| Formula | Theory | Hole barrier from Sr0.5Ca0.5TiO3 into PbHf0.5Ti0.5O3 [eV] | Theoretical bandgap of Sr0.5Ca0.5TiO3 [eV] | Theoretical bandgap of PbHf0.5Ti0.5O3 [eV] |
|---|---|---|---|---|
| Sr0.5Ca0.5TiO3/PbHf0.5Ti0.5O3 on AgNbO3(001) | a dielectric-dependent hybrid with spin–orbit coupling | -0.918 | 3.63 | 3.17 |